Simulation summary

formula  symmetry  system  theory  remark  result
ordered Mg0.5Cd1.5SnO4  Imm2  In_Sn center, 1 of 4 replaced  MACE-MPA-0 (machine-learned potential)  -  substitution energy 1.11 eV
MgRh2  Fd-3m  Pb substituting for Mg, 25% Pb  optB88-vdW  -  density of states within about 0.4 eV of the Fermi level 0.905 states/eV per atom
Pd2Cu2Sn  C2/m  -  MACE-MPA-0 (machine-learned potential)  -  shear modulus (Hill average) 27.60 GPa; Young's modulus (Hill average) 76.84 GPa; Poisson's ratio (Hill average) 0.392; longitudinal speed of sound in a polycrystal 3.939 km/s; transverse speed of sound in a polycrystal 1.660 km/s; elastic Debye temperature 225.6 K
Mg2ScTi3S8  R-3m  As_S center (next to 1 Mg and 3 Ti), 1 of 16 replaced  DFT (LDA)  doubtful: the average over energy may be far from the value at the Fermi level itself, and can even change the other way  density of states within about 0.4 eV of the Fermi level 0.662 states/eV per atom
Hf6ZnSn2  -  (10-10)-oriented slab, ≈13-Å-thick layer with the outermost Sn substituted by Pb, indices in the ordered crystal's lattice basis  DFT-r2SCAN  -  work function 4.06 eV
potassium hydrosulfide  R3m  (11-20) surface plane, film thickness 9.8 Å  r2SCAN+rVV10  -  electron affinity 1.47 eV
BeZnSn2As4  I-4  (100) surface, 5.7 Å film  DFT-r2SCAN  -  ionization potential 4.72 eV
Sc2TeSe  R-3m  -  HISS  -  density of states within about 0.2 eV of the Fermi level 0.412 states/eV per atom; mean Fermi velocity 4.155 10⁵ m/s
RuAsO4  I41md  V_Ru^0 center, 24-atom supercell, elemental reference states  PET-OMAD-S (machine-learned potential)  -  formation energy 3.54 eV
CuBSSe  Cc  (010) surface plane, film thickness 10.8 Å  PBEsol+D3(BJ)  doubtful: it includes the strain energy of another functional's geometry  surface energy 0.89 J/m²
Hf4BiAsP2  P-6m2  -  DFT-HSE06  -  density of states within about 0.4 eV of the Fermi level 0.205 states/eV per atom
Nb3B2  P4/mbm  Pb_Nb center (12-fold site), Pb doping level: 4.17%  DFT-r2SCAN  -  density of states within about 0.4 eV of the Fermi level 0.294 states/eV per atom
Ca2RuPt3Si4  P-4m2  -  HISS  -  density of states within about 0.4 eV of the Fermi level 0.275 states/eV per atom
VW3CN3  P3m1  Va_C^0 center, 32-atom supercell  DFT-r2SCAN  -  density of states within about 0.4 eV of the Fermi level 0.435 states/eV per atom
Co5Pd3  I4/mmm  V_Co^0 center (next to 8 Co and 4 Pd), 32-atom supercell  DFT-PBEsol  -  mean outward shift of the defect site's first shell of neighbours 0.023 Å; largest shift of a host atom 0.072 Å
Ta5WAl2C4  P-3m1  V_W^0 center, 48-atom supercell  DFT-r2SCAN  -  density of states within about 0.4 eV of the Fermi level 0.245 states/eV per atom
CoAsO4  Imma  (110) surface plane, film thickness 10.0 Å  DFT-HSE06  -  calculated band gap 3.63 eV
Zr4PtGa  P4/mcc  (101) surface plane, film thickness 6.3 Å  DFT-r2SCAN  -  surface energy 1.80 J/m²
MgBi4O8  P-1  N_O center (next to 3 Bi), 1 of 16 replaced  SevenNet-l3i5 (machine-learned potential)  -  substitution energy 4.15 eV
Pb2SnSeTe2  P3m1  Se_Sn^0 center, 24-atom supercell  DFT-PBEsol  doubtful: the moment doesn't fit the electron count, so bands are partly filled on this k-mesh  net spin moment of the cell 1.275 μB; largest spin moment on one atom 0.344 μB
Be12Cd4Zn8Te23Br  P3m1  -  DFT-HSE06  doubtful  calculated widest gap near the Fermi level 1.177 eV; largest spin moment on one atom 0.023 μB
V3Ru5  Pbam  -  OFR2  -  density of states within about 0.4 eV of the Fermi level 0.568 states/eV per atom
ordered In0.5Al0.5P0.5As0.5  Cm  (010) surface plane, film thickness 4.1 Å  DFT-PBEsol  -  calculated band gap 1.79 eV
A15 V3Pd  Pm-3n  Ir_V center, 1 of 24 replaced  DFT-HSE06  -  substitution energy -1.04 eV
TiPtNiZn  I-4m2  -  DFT-PBEsol  doubtful: the average over energy may be far from the value at the Fermi level itself, and can even change the other way  density of states within about 0.2 eV of the Fermi level 0.639 states/eV per atom
Hf2ZrNb2S10  P3m1  neutral S vacancy (site 6 of 10), 45-atom cell, from the pure elements  rVV10  -  formation energy 3.52 eV
BaCo2Ge2  I4/mmm  -  DFT-HSE06  -  density of states within about 0.2 eV of the Fermi level 0.207 states/eV per atom
TaW2  P63/mmc  -  HISS  -  volume 17.2 Å³ per atom
ZrRhCuIn  -  (110)-oriented slab, thickness ≈ 9 Å, Co substituted for the outermost Cu  DFT-PBEsol  -  mean distance to the nearest neighbour 2.598 Å; height between the outermost atoms 7.151 Å; distance from a replaced site to the nearest atom of the rest of the film 2.439 Å
Ti2Pd3  Cmcm  (110) surface, 8.9 Å film  DFT-HSE06  -  calculated band gap 0.00 eV
Mn2FePdNi2  P4mm  (110) surface, 3.9 Å film  DFT-PBEsol  -  density of states within about 0.2 eV of the Fermi level 0.772 states/eV per atom; largest spin moment on one atom 3.863 μB
TaNb5Co7  R3m  -  rVV10  -  density of states within about 0.4 eV of the Fermi level 1.279 states/eV per atom